Crystal & System & Functional & Remark & Result \\
\hline
alpha-quartz SiO2(0001) bearing 9.7 geminal silanol groups per square nanometer & surface O atom (bonded to H and Si, and to Al of the adsorbate; donating an H bond to O; level with the adsorbate-free surface's top heavy atom) beside the adsorbed product of the step O-H* + AlMe3 → O-AlMe2* + CH4, surface concentration Γ = 0.70 nm⁻² & PBEsol ΔSCF on r²SCAN+rVV10 geometries & its lab check passed, but had no case like this; the product may have lower forms & EB(O 1s) (adsorbate-free surface E_vac = 0, calibrated to one experimental line) 539.22 eV; O 1s chemical shift referenced to the substrate's own O 1s line 1.24 eV \\
pristine Ir(111) & O atom (bonded to C; O-C 1.14 Å; one of 2 alike) of intact adsorbed dicobalt hexacarbonyl tert-butylacetylene, surface concentration Γ = 0.63 nm⁻² & PBEsol ΔSCF on r²SCAN+rVV10 geometries & its lab check passed, but had no case like this; partly dissociated, with a bond stretched by over 18%; at best metastable, as a reacted form is lower; a charge-transfer final state, so the main line may lie higher & binding energy of the O 1s photoemission line (zero at the Fermi level, calibrated using one measured line) 532.33 eV \\
surface-hydroxylated (0001) α-Al2O3 (areal density of bridging OH = 15.3 nm⁻²) & surface O atom (bonded to H and 2 Al, and to Al of the adsorbate; 0.1 Å above the adsorbate-free surface's top heavy atom) beside the adsorbed product of the step O-H* + O-AlMe2* → (O)2AlMe* + CH4 (earlier: AlMe3 monomer binds at O-H and loses Me as CH4), surface concentration Γ = 0.73 nm⁻² & HSE06 ΔSCF on r²SCAN+rVV10 geometries & its lab check passed, but had no case like this; the product may have lower forms & EB(O 1s) (adsorbate-free surface E_vac = 0, calibrated to one experimental line) 537.15 eV; O 1s chemical shift referenced to the substrate's own O 1s line 2.99 eV \\
hydroxyl-covered monoclinic HfO2(001) with a bridging OH density of 7.6 × 10¹⁴ cm⁻² & surface O atom (bonded to 2 Hf; accepting an H bond from O; 0.9 Å below the adsorbate-free surface's top heavy atom) beside the adsorbed product of the step O-H* + O-HfCl3* → (O)2HfCl2* + HCl (earlier: HfCl4 binds at O-H and loses Cl as HCl), surface concentration Γ = 0.95 nm⁻² & r²SCAN ΔSCF on r²SCAN+rVV10 geometries & its lab check passed, but had no case like this; the product may have lower forms & EB(O 1s) (adsorbate-free surface E_vac = 0, calibrated to one experimental line) 534.61 eV; O 1s chemical shift referenced to the substrate's own O 1s line -0.70 eV; initial-state contribution to the O 1s core-level shift relative to the substrate peak -0.79 eV; final-state component of the O 1s CLS (referenced to the substrate line) 0.09 eV \\
hydroxylated hexagonal La2O3(0001) (10.0 OH/nm²) & O atom (in AlClHO; bonded to H and Al; accepting an H bond from O) of the adsorbed product of the step O-AlCl2* + H2O → O-AlCl(OH)* + HCl (earlier: AlCl3 monomer binds at O-H and loses Cl as HCl), surface concentration Γ = 0.83 nm⁻² & HSE06 ΔSCF on r²SCAN+rVV10 geometries & its lab check passed, but had no case like this; one of several forms of this termination; the surface is metastable, as it has a lower form; the product may have lower forms; a little less sure, as it converged slowly & EB(O 1s) (adsorbate-free surface E_vac = 0, calibrated to one experimental line) 535.58 eV \\
clean MgO(100) & O atom (bonded to C, and to Mg of the surface; one of 2 alike) of intact adsorbed Mo(CO)6, surface concentration Γ = 0.71 nm⁻² & HSE06 ΔSCF on r²SCAN+rVV10 geometries & its lab check passed, but had no case like this; a bond of the surface opens & EB(O 1s) (adsorbate-free surface E_vac = 0, calibrated to one experimental line) 537.44 eV; O 1s chemical shift referenced to the substrate's own O 1s line 3.74 eV \\
hydroxyl-covered monoclinic ZrO2(-111) with a bridging OH density of 4.5 × 10¹⁴ cm⁻² & O atom (bonded to C and Hf, and to Zr of the surface) of intact adsorbed Hf(MeCp)2Me(OMe), surface concentration Γ = 0.75 nm⁻² & r²SCAN ΔSCF on r²SCAN+rVV10 geometries & its lab check passed, but had no case like this & EB(O 1s) (adsorbate-free surface E_vac = 0, calibrated to one experimental line) 535.78 eV; O 1s chemical shift referenced to the substrate's own O 1s line 1.12 eV; initial-state contribution to the O 1s core-level shift relative to the substrate peak 0.36 eV; final-state component of the O 1s CLS (referenced to the substrate line) 0.76 eV \\
amorphous Al2O3 between TaN(001) electrodes with 4.8 more O per nm² & added O atom (bonded to 1 Ta at 1.77 Å and 1 Al at 1.91 Å with an angle of 168°; 2.0 Å into the amorphous Al2O3 from the electrode's outer plane) at interstitial O (2.0 Å into the amorphous Al2O3 from the electrode's outer plane) in a stack & r²SCAN ΔSCF & atoms' shifts narrowly missed their lab check; one small model of the interface; the stack has a lower, rebuilt form; includes a wider rearrangement of the stack; atoms move off their sites; the oxide's binding energies are probably too high & O 1s CEBE (zero at EF, scale calibrated to one measured line) 530.41 eV \\
pristine Pt(111) & O atom (in O2; bonded to O, and to Pt of the surface) of reacted O3 (split into O2 (on Pt) and O (on Pt)), surface concentration Γ = 0.94 nm⁻² & r²SCAN ΔSCF on r²SCAN+rVV10 geometries & other products may be lower & binding energy of the O 1s photoemission line (zero at the Fermi level, calibrated using one measured line) 530.56 eV \\
clean Si(111)-(2×2) adatom–rest-atom surface & O atom (bonded to H and C; donating an H bond to O) of intact adsorbed acetylacetone (enol), surface concentration Γ = 0.65 nm⁻² & r²SCAN ΔSCF on r²SCAN+rVV10 geometries & the real surface's full reconstruction is left out; at best metastable, as a reacted form is lower & EB(O 1s) (adsorbate-free surface E_vac = 0, calibrated to one experimental line) 536.84 eV \\
clean anatase TiO2(101) & surface O atom (bonded to 3 Ti, and to Zr of the adsorbate; 0.8 Å below the adsorbate-free surface's top heavy atom) beside intact adsorbed ZrCl4, surface concentration Γ = 0.86 nm⁻² & r²SCAN ΔSCF on r²SCAN+rVV10 geometries & its lab check passed, but had no case like this & EB(O 1s) (adsorbate-free surface E_vac = 0, calibrated to one experimental line) 535.70 eV; O 1s chemical shift referenced to the substrate's own O 1s line 0.12 eV; initial-state contribution to the O 1s core-level shift relative to the substrate peak 0.03 eV; final-state component of the O 1s CLS (referenced to the substrate line) 0.09 eV \\
bare Al(111) & O atom (in C11H10Co2O5; bonded to C; one of 5 alike) of the adsorbed product of the step CCTBA → CO* + C11H10Co2O5* (CCTBA dissociates at its Co-C bond), coverage 0.91 per nm² & RPBE ΔSCF on r²SCAN+rVV10 geometries & its lab check passed, but had no case like this; the product may have lower forms & binding energy of the O 1s photoemission line (zero at the Fermi level, calibrated using one measured line) 532.82 eV \\
hydroxylated wurtzite ZnO(10-10), with 3.0 terminal OH, 3.0 bridging OH and 3.0 H2O per nm² & surface O atom (bonded to Zn, and to Si of the adsorbate; accepting 2 H bonds from O; 0.1 Å above the adsorbate-free surface's top heavy atom) beside the adsorbed product of the step O-H* + SiH2Cl2 → O-SiH2Cl* + HCl, coverage 0.75 per nm² & PBEsol ΔSCF on r²SCAN+rVV10 geometries & its lab check passed, but had no case like this; the product may have lower forms & EB(O 1s) (adsorbate-free surface E_vac = 0, calibrated to one experimental line) 535.77 eV; O 1s chemical shift referenced to the substrate's own O 1s line 0.73 eV \\
bare cubic TaN(100), distorted & O atom (in OS; bonded to S, and to Ta of the surface) of reacted SOCl2 (split into OS (on Ta) and 2 × Cl (on Ta)), coverage 0.65 per nm² & r²SCAN ΔSCF on r²SCAN+rVV10 geometries & its lab check passed, but had no case like this; the thin slab distorts; the surface is metastable, as it has a lower form; the slab is probably too thin, so it may be 0.4 eV off; other products may be lower & binding energy of the O 1s photoemission line (zero at the Fermi level, calibrated using one measured line) 530.78 eV \\
hydroxylated SnO2(110) surface of rutile carrying 4.7 terminal plus 4.7 bridging OH per nm² & surface O atom (bonded to 2 Sn, and to Zn of the adsorbate; 0.7 Å below the adsorbate-free surface's top heavy atom; one of 2 alike) beside the adsorbed product of the step O-H* + O-ZnEt* → (O)2Zn* + C2H6 (earlier: ZnEt2 binds at O-H and loses Et as C2H6), surface concentration Γ = 0.78 nm⁻² & PBEsol ΔSCF on r²SCAN+rVV10 geometries & its lab check passed, but had no case like this; the product may have lower forms & EB(O 1s) (adsorbate-free surface E_vac = 0, calibrated to one experimental line) 535.46 eV; O 1s chemical shift referenced to the substrate's own O 1s line -0.48 eV \\
amorphous InGaZnO4 with 6.9 OH per nm² & surface O atom (bonded to Ga, and to Si of the adsorbate; 0.4 Å above the adsorbate-free surface's top heavy atom) beside the adsorbed product of the step O-SiCl3* + H2O → O-SiCl2(OH)* + HCl (earlier: SiCl4 binds at O-H and loses Cl as HCl), coverage 0.86 per nm² & HSE06 ΔSCF on r²SCAN+rVV10 geometries & its lab check passed, but had no case like this; one small patch, and a learned potential made the glass; the surface is metastable, as it has a lower form; the product may have lower forms & EB(O 1s) (adsorbate-free surface E_vac = 0, calibrated to one experimental line) 536.31 eV; O 1s chemical shift referenced to the substrate's own O 1s line 1.78 eV \\